DFT results

monolayer GaSe on a polar monolayer of CuBiP2Se6, √3×√3 on 1×1 cells, rotated by 30°, the polar layer strained to fit, the polar layer's dipole away from GaSe, which lies on its side without the Cu by rev-vdW-DF2 (remark: not checked against measurements) → ΔV (vacuum above minus vacuum below) -0.320 V
monolayer boron phosphide on a polar monolayer of α-In2Se3-type Ga2Se3, 2×2 on √3×√3 cells, rotated by 30°, the polar layer strained to fit, the polar layer's dipole away from boron phosphide, which lies on its sixfold side by HSE06-D3(BJ) on r²SCAN+rVV10 geometries (remark: not checked against measurements) → ΔV (vacuum above minus vacuum below) -1.221 V